{"compound": "Ti3TaCo12", "space_group": "R-3m, No. 166", "method": "MACE-MPA-0 (machine-learned potential)", "remark": "without LO-TO splitting", "ω_max(Γ) [cm^-1]": 278}
{"compound": "SrCa3Zn2As4", "space_group": "Amm2", "method": "PBE+D3(BJ)", "remark": "doubtful: the gap is so narrow that the bands may be inverted", "reciprocal of the direction-averaged inverse hole effective mass [m_0]": 0.360}